near-interface Si dangling bond with three O back-bonds at SiO2/Si(001), 3.1 Å into the amorphous SiO2 from interface 1, total charge 0, reaction: Si-F + H2O → Si-OH + HF by r2SCAN+rVV10 + transition-state theory with a kT/h prefactor (remark: one path at one site in one model; not checked against measurements) → log10 of the ZPE-corrected forward rate constant in s⁻¹ at 125 °C -3.6, log10 of the ZPE-corrected forward rate constant in s⁻¹ at 400 °C 3.4, base-10 logarithm of the reverse rate constant (s⁻¹) including zero-point energy at 125 °C 1.4, base-10 logarithm of the reverse rate constant (s⁻¹) including zero-point energy at 400 °C 6.3